DFT results

a-InGaZnO4 (cooling rate 3 K/ps), O atom (bonded to 1 In, 1 Ga and 1 Zn at 1.81 to 2.17 Å), undefected host, quenched structure no. 4
functional: r²SCAN
remark: such values missed their lab check; a learned potential made the glass
quadrupole coupling C_Q of ¹⁷O: 5.70 MHz
field-gradient asymmetry η: 0.46

YCBr (C2/m), r2SCAN structure, axes b < a < c
functional: r2SCAN + Boltzmann transport with a constant relaxation time
remark: this method missed its lab check on Hall coefficients for a constant mean free path; without dispersion, so weakly bound layers or chains may lie too far apart; so anisotropic that a polycrystal's value can lie far from the mean; numerically unsure, as it hardly conducts in one direction
ordinary weak-field Hall coefficient at 295 K (negative if electron-like) (averaged over directions): -1.87 ×10⁻¹⁰ m³/C

Ni at the Σ9 (114)[1-10] symmetric tilt grain boundary in bcc Mo, substitutional solute on the Mo site, 4.75 atoms nm⁻²
functional: PBEsol + Landauer transport
remark: the same calculation in r2SCAN missed its lab check on pure metals' clean boundaries
specific resistance added to the clean boundary's: 0.163 fΩ m²
specific resistance: 1.00 fΩ m²
mean electron reflection probability: 56.0 %
Landauer conductance per area: 0.5574 ×10¹⁵ S/m²

free-standing brookite TiO2(001) slab with 6 cation layers, indexed in a 9.2 × 5.4 × 5.1 Å basis, double-sided H2O adsorption, 3 per side per 50 Å² cell
functional: one-shot HSE06 on r2SCAN+rVV10 orbitals and geometries
remark: not checked against measurements; sensitive to the arrangement of H; one-shot gaps come out too wide in this compound; the k-mesh can miss a band edge
electron affinity (from the bulk band edge, mean of both faces): 3.36 eV

Ni5Al3 (Cmmm), interstitial Al, with the a axis shorter than b
functional: r²SCAN
remark: not checked against measurements; its lowest form is Al on Ni's site plus Ni interstitial; a lower path may exist
migration volume (along c): 1.7 Å³
Vineyard attempt frequency (along c): 100 THz
magnitude of the saddle's imaginary frequency (along c): 1.3 THz

aluminium nitride, Sn(Al), lowest-energy structure taken separately for each charge
functional: DD-r2SCAN
remark: not checked against measurements
transition level above valence band (+1/-1): 5.15 eV
pressure coefficient of the transition level's height above the valence band (+1/-1): 21 meV/GPa
pressure coefficient of the transition level's depth below the conduction band (+1/-1): 23 meV/GPa

a-HfO2 on monolayer WSe2, model's only O atom bonded to five Hf in the amorphous HfO2 in a stack
functional: PBEsol on HSE06+D3(BJ) geometries
remark: atoms' shifts narrowly missed their lab check; one small model of the interface
initial-state O 1s binding-energy shift (relative to the mean line inside the amorphous HfO2): 0.06 eV

clean (111) surface of copper, reaction Hf(NMe2)4 → Hf(NMe2)3* + NMe2* (Hf(NMe2)4 = tetrakis(dimethylamido)hafnium) at a full inhibitor layer of HCOOH (bound by HCOOH → CHO2* + ½ H2; 6.7 per nm²), supercell area of 1.48 nm²
functional: r2SCAN+rVV10
remark: the inhibitors move aside, over an unknown barrier
Bader charge of the reacting Cu atom at the transition state: 0.26 e
Bader charge of the reacting Hf atom at the transition state: 2.56 e
Bader charge of the reacting N atom at the transition state: -1.05 e